DFT (PBE) predicts that a (110) film of LiSi2N3 (about 9 Å thick (on the ordered crystal's own axes), with Cu for the outermost Li) has a calculated band gap of 2.55 eV.